Simulation summary

rhombohedral PbSi4C3Ge2 (R3m), at 6 GPa by r²SCAN+rVV10 => density of electronic states g(E) within roughly 0.2 eV on either side of the Fermi level 0.152 states/eV per atom
monoclinic Hf3ZrO8 (P2/m) by LAK => direction-averaged hole mass mh (harmonic mean) 1.954 m0
tetragonal TaWMo2Si8 (I-4m2), +3% biaxial strain in the (001) plane by DFT-PBE => perpendicular strain ε⊥ along the (001) normal -1.048 %
ZnO (F-43m), +3% biaxial strain in the (111) plane, other dimensions held by hybrid DFT (HSE06) => calculated energy band gap 2.04 eV; vs experimental value: unstrained ZnO (zinc blende, F-43m): band gap = 3.27 eV
wurtzite GaN by PBE0@PBE => calculated energy band gap 3.58 eV; vs experimental value: band gap = 3.4 eV (2H)
tetragonal PtCoB2 (I-4m2) by DFT (LDA) => density of electronic states g(E) within roughly 0.2 eV on either side of the Fermi level 0.269 states/eV per atom
WMo3S8 (Imm2), +0.5% biaxial strain in the (010) plane by PBE+D3(BJ) => volume per atom 17.4 A^3/atom
A15 V3Ga (Pm-3n) by DFT (LDA) => density of electronic states g(E) within roughly 0.2 eV on either side of the Fermi level 1.811 states/eV per atom